Computed values

We ran HSE06 on Y$_3$PdHg$_2$ (space group P-3m1, trigonal) and found that its formation energy from the elements is -0.75 eV/atom. We ran RPA@r²SCAN on ZrRhAs (space group F-43m, cubic) and found that its formation energy from the elements is -1.07 eV/atom. When Ba$_3$Tl$_2$O$_5$Se (space group P4/mmm, tetragonal) is calculated with LAK (remark: doubtful: it includes the strain energy of another functional's geometry), the formation energy from the elements is -1.84 eV/atom. When BaSrGe2O6 (space group Fm-3m) is calculated with HSE06, the formation energy from the elements is -2.19 eV/atom. We ran r²SCAN-L on Zr$_2$Si$_2$TeSe (space group P4mm, tetragonal) and found that its formation energy from the elements is -0.97 eV/atom. When InGaF$_6$ (space group R-3, rhombohedral) is calculated with PBEsol, the formation energy from the elements is -2.57 eV/atom. We ran r2SCAN on LaCu2Ga2 (space group I4/mmm) and found that its formation energy from the elements is -0.48 eV/atom. We ran PBEsol on Rb2InSbTe4 (space group P2/m) and found that its formation energy from the elements is -0.54 eV/atom. When InAlTeS$_2$ (space group Cm, monoclinic) is calculated with rVV10, the formation energy from the elements is -0.62 eV/atom. We ran HSE06 on TiNbGe$_4$ (space group F222, orthorhombic) and found that its formation energy from the elements is -0.42 eV/atom. We ran r2SCAN on BeAg2PbSe4 (space group I-4) and found that its formation energy from the elements is -0.37 eV/atom. We ran SevenNet-l3i5 (machine-learned potential) on WMo$_5$ (space group Cmmm, orthorhombic) and found that its formation energy from the elements is -0.02 eV/atom. When Ga3AlN3P (space group P3m1) is calculated with PBEsol, the formation energy from the elements is -0.55 eV/atom. When Pt$_5$Al (space group P-62m, hexagonal) is calculated with optB86b-vdW, the formation energy from the elements is -0.38 eV/atom. When ScNiGe (space group P-62m, hexagonal) is calculated with r2SCAN, the formation energy from the elements is -0.81 eV/atom. When Ge$_5$Si$_3$C$_6$ (space group Cm, monoclinic) is calculated with PBEsol, the formation energy from the elements is 0.43 eV/atom. When Ba$_2$Sr$_2$AsSbI$_2$ (space group P2/m, monoclinic) is calculated with PBEsol, the formation energy from the elements is -1.48 eV/atom. We ran r2SCAN on PdPtSn2 (space group Pmn21) and found that its formation energy from the elements is -0.54 eV/atom. We ran optB88-vdW on Fe$_5$Ga (space group Cmmm, orthorhombic) (remark: doubtful: it includes the strain energy of another functional's geometry) and found that its formation energy from the elements is -0.04 eV/atom. We ran HSE06 on Y2ZnAl6 (space group C2/m) and found that its formation energy from the elements is -0.43 eV/atom. We ran RPA@r²SCAN on NbRh$_3$Al$_2$ (space group P4/mmm, tetragonal) and found that its formation energy from the elements is -0.91 eV/atom. When TeSe$_3$O$_8$ (space group Pm, monoclinic) is calculated with HSE06+D3(BJ), the formation energy from the elements is -0.73 eV/atom. We ran r²SCAN+D3(BJ)-ATM on CdGa$_2$Se$_3$Te (space group P1, triclinic) (remark: doubtful: it includes the strain energy of another functional's geometry) and found that its formation energy from the elements is -0.66 eV/atom. We ran PBEsol on ScCo$_4$Zn (space group F-43m, cubic) and found that its formation energy from the elements is -0.21 eV/atom.